Calculated properties

Compound, Space group, System, Functional, Calculated band gap [eV], measured
trigonal ordered In0.5Ga0.5Sb, P3m1, "(11-20)-oriented surface, 8.9-Å-thick slab", DFT (PBEsol), 0.9, "bulk In0.5Ga0.5Sb (alloy, F-43m): band gap = 0.34 eV"
rhombohedral ordered In0.5Ga0.5Se, R3m, -, HSE06@PBE, 0.9, -